Calculated properties

monoclinic Cs2H4AsPO8 (#6) | PBEsol (remark: doubtful: the cell and its end members may not have kept one structure) | excess enthalpy over a mechanical mixture of P21/m CsH2AsO4 and P21/m CsH2PO4: 3.341 meV atom⁻¹